Crystal & Symmetry & Functional & Differential Raman cross-section per unit volume of the most intense peak above 50 cm⁻¹ [10⁻⁹ per cm and steradian] & Raman efficiency summed over all non-longitudinal modes above 50 cm⁻¹ [10⁻⁹ per cm and steradian] & Strongest-peak-to-total Raman area ratio A_peak/A_total [%] & ω_max(Γ) without LO-TO splitting [cm⁻¹] \\
\hline
InSbS₃ & #62 & r²SCAN+rVV10 & 6712.8 & 32125.7 & 21 & 322 \\
K₂ThCl₆ & #189 & PBEsol & 91.5 & 257.4 & 36 & 257 \\
SrAlGeO₃(BO₃) & #148 & r²SCAN & 36.9 & 99.7 & 37 & 1235 \\